Calculated properties

When Ba2Be2HfO6 (R-3m, #166) is calculated with r²SCAN + spin-orbit coupling, the valence-band spin splitting is 0.00 meV, the k-linear spin-splitting coefficient of the valence band is 0.00 eV Å, the spin splitting of the conduction band is 0.00 meV and the spin-splitting coefficient α for conduction electrons is 0.00 eV Å. When Ba2AgScO4 (P4/mmm, #123) is calculated with r²SCAN + spin-orbit coupling, the valence-band spin splitting is 0.00 meV, the k-linear spin-splitting coefficient of the valence band is 0.00 eV Å, the spin splitting of the conduction band is 0.00 meV and the spin-splitting coefficient α for conduction electrons is 0.00 eV Å. When Na2S2O5 (P21/c, #14) is calculated with r²SCAN + spin-orbit coupling, the valence-band spin splitting is 0.00 meV, the k-linear spin-splitting coefficient of the valence band is 0.00 eV Å, the spin splitting of the conduction band is 0.00 meV and the spin-splitting coefficient α for conduction electrons is 0.00 eV Å. When VHTeSe (R3m, #160) is calculated with r²SCAN + spin-orbit coupling, the valence-band spin splitting is 36 meV and the spin splitting of the conduction band is 29 meV. We ran r²SCAN + spin-orbit coupling on C10H12O2S4W (P-1, #2) and found that its valence-band spin splitting is 0.00 meV, its k-linear spin-splitting coefficient of the valence band is 0.00 eV Å, its spin splitting of the conduction band is 0.00 meV and its spin-splitting coefficient α for conduction electrons is 0.00 eV Å. We ran r²SCAN + spin-orbit coupling on CsYCuCl5 (C2/c) and found that its valence-band spin splitting is 0.00 meV, its k-linear spin-splitting coefficient of the valence band is 0.00 eV Å, its spin splitting of the conduction band is 0.00 meV and its spin-splitting coefficient α for conduction electrons is 0.00 eV Å. When C12H17NOZn (P-1, #2) is calculated with r²SCAN + spin-orbit coupling, the valence-band spin splitting is 0.00 meV, the k-linear spin-splitting coefficient of the valence band is 0.00 eV Å, the spin splitting of the conduction band is 0.00 meV and the spin-splitting coefficient α for conduction electrons is 0.00 eV Å. We ran r²SCAN + spin-orbit coupling on Ba3ScBi3 (Cmce, #64) and found that its valence-band spin splitting is 0.00 meV, its k-linear spin-splitting coefficient of the valence band is 0.00 eV Å, its spin splitting of the conduction band is 0.00 meV and its spin-splitting coefficient α for conduction electrons is 0.00 eV Å.